Computed values

formula, space group, functional, remark, result
HfSeH2, R3m, DFT (LDA), without LO-TO splitting, highest zone-center phonon frequency 1428 cm-1
Co2NbTi3, P4/mmm, DFT-r2SCAN, -, density of states within about 0.2 eV of the Fermi level 0.953 states/eV per atom; shear modulus (Hill average) 54.74 GPa; Young's modulus (Hill average) 148.4 GPa; elastic constant C11 254.2 GPa; elastic constant C12 144.6 GPa; elastic constant C13 137.7 GPa